Computed values

According to DFT-r2SCAN, an In atom (bonded to 5 O; 3.66 Å from the defect) at an O vacancy holding two H (charge 0; as two H on metals; the missing O was bonded to 3 In and 1 Ga; nearest metals In at 2.1 Å, Ga at 2.2 Å, In at 2.3 Å, In at 2.4 Å and In at 3.3 Å) in amorphous In-Ga mixed oxide with a molar In-to-Ga ratio of 3:1 (remark: such values missed their lab check, which had only other elements; a learned potential made the glass) has a ¹¹⁵In C_Q of 261 MHz and a quadrupole asymmetry parameter η of 0.60.
At the HSE06 on r2SCAN geometries level, an In atom (neighbours O at 2.08, 2.12, 2.14, 2.15 and 2.22 Å; nearest metal Zn at 3.27 Å; 2.44 Å from the defect) at an O vacancy (charge +2; the missing O was bonded to 3 In; nearest metals In at 2.4 Å, In at 2.5 Å, In at 3.0 Å, Zn at 3.1 Å and In at 3.2 Å) in amorphous In-Ga-Zn oxide (In:Ga:Zn = 3:1:1) (remark: such values missed their lab check, which had only other elements; a learned potential made the glass) shows a ¹¹⁵In C_Q of 284 MHz and a quadrupole asymmetry parameter η of 0.62.